SrLa3Te4 (Cmmm), (201) surface / r²SCAN+rVV10 / E$_{surf}$ 0.55 J m-2
orthorhombic ThRh$_2$In$_2$(132) surface (Cmc2$_1$) / r²SCAN+rVV10 / E$_{surf}$ 1.39 J m-2
orthorhombic AgHg$_2$GaS$_4$ (Pmn2$_1$) / DD-r²SCANH with spin-orbit coupling / calculated VBM–CBM gap 1.41 eV
hexagonal Sr$_2$Au$_3$In$_4$(20$\bar{2}$1) surface (P$\bar{6}$2m) / DFT-r2SCAN / E$_{surf}$ 0.77 J m-2